First-principles data

At the DFT (PBEsol) level, Ba3LaO4(100) surface (I4/mmm, No. 139) (10.7 Å thick film) shows a surface energy per unit area of 0.4 J m⁻².
According to HSE06 hybrid DFT, a Pt-on-Pd substitution in SrPdSi (P2_13, No. 198) (sublattice concentration 1/16) has a D(E) averaged from about 0.4 eV below to about 0.4 eV above E_F of 0.229 states/eV per atom.